Task: estimate the a mean-field microkinetic model on r²SCAN+rVV10//rev-vdW-DF2 (worse than guessing on published processes) result for ruthenium thermal ALD on the Ru(0001) surface by alternating RuOF₄ and B₂H₆ pulses (doses: 10 Pa for 2 s then 100 Pa for 10 s, with 5 s purges) (remark: this model missed its lab check; no growth of Ru, with solid B2O3 favoured; that may be false, as this functional puts deposition too far uphill; the outcome rests on a by-product's vapour pressure, which is very unsure; a gap in growth may be false, as a full layer can jam in the model).
Answer: net areal density of Ru atoms added per cycle at 200 °C 0.00 atoms/nm²